r2SCAN predicts that Cl2 Rb1 Tl1 (space group Fm-3m) has an E_form of -1.69 eV/atom.